Simulation summary

monoclinic HfO2 [P21/c], Os on Hf's site, charge 0, spin 1, about C1 symmetry, nucleus: Hf with 7 O at 2.04 to 2.22 Å, 3.17 Å from the atom with the most spin by r2SCAN on HSE06 geometries (remark: hardly checked against measurements for such a metal; the isotropic part lacks core polarization) => A$_{iso}$(¹⁷⁷Hf) 11.7 MHz, dipolar ¹⁷⁷Hf hyperfine coupling constant T (A∥ = a$_{iso}$ + 2T) 0.47 MHz
ordered Hf$_{0.5}$Zr$_{0.5}$O$_2$ [Pc, No. 7], F–Ti complex (F$_{O}$–Ti$_{Hf}$), polar orthorhombic phase, Hf and Zr in alternate (001) planes, charge -1, spin 1, on the O site with 2 Hf and 1 Zr at a mean 2.11 Å, about C1 symmetry, nucleus: Hf with 7 O at 2.06 to 2.29 Å, 3.5 Å from the atom with the most spin by PBEsol on HSE06 geometries (remark: hardly checked against measurements for such a metal; the isotropic part lacks core polarization) => A$_{iso}$(¹⁷⁷Hf) 3.40 MHz, dipolar ¹⁷⁷Hf hyperfine coupling constant T (A∥ = a$_{iso}$ + 2T) 0.17 MHz